According to rev-vdW-DF2, Ca2 Ga1 In1 N2 in P4mm, #99 has an electronic density of states near the Fermi level (within about 0.4 eV) of 0.104 states/eV per atom.
At the PBEsol level, C4 Hf1 Mo1 Ta2 in I-4m2, #119 shows an electronic density of states near the Fermi level (within about 0.4 eV) of 0.371 states/eV per atom, a G_VRH of 212.2 GPa, a Young's modulus (Voigt–Reuss–Hill average) of 521.6 GPa, a C11 of 701.9 GPa, a C12 of 131.7 GPa and a C13 of 126.4 GPa.
At the optB88-vdW level, Si substituting for Sn in α-SnO in P4/nmm (1 in 16) shows an electronic density of states near the Fermi level (within about 0.4 eV) of 0.082 states/eV per atom.
According to PBEsol, neutral antisite germanium on the silicon sublattice in Ge1 Mo1 Si1 in P4/nmm, #129 (24-atom simulation cell) has an electronic density of states near the Fermi level (within about 0.4 eV) of 0.144 states/eV per atom.
According to HSEsol, a zirconium-for-calcium substitution in Au1 Ca2 Si3 Zn4 in P-4m2, #115 (1 out of 8) has an electronic density of states near the Fermi level (within about 0.4 eV) of 0.212 states/eV per atom.
According to r²SCAN+SOC, Nb7 P8 Ta1 in Cmm2, #35 has an electronic density of states near the Fermi level (within about 0.4 eV) of 0.210 states/eV per atom.
According to r2SCAN, a carbon-for-boron substitution in B1 Ir4 Mg2 Sc2 in I4/mmm, #139 (1 out of 4) has an electronic density of states near the Fermi level (within about 0.4 eV) of 0.276 states/eV per atom.
According to PBEsol, Cr1 Mn1 Si1 V1 in F-43m, #216 has an electronic density of states near the Fermi level (within about 0.4 eV) of 0.802 states/eV per atom, an electron spin polarization in an energy window around EF of -39.04 % and a highest spin magnetic moment among all atomic sites of 1.125 Bohr magnetons.